DFT results

[LDA] Be2SnPbPAs3 [P1] (remark: doubtful: it includes the strain energy of another functional's geometry): E_mix (ref. Be2Sn2PAs3 and Be2Pb2PAs3, both C2) = 0.912 meV/atom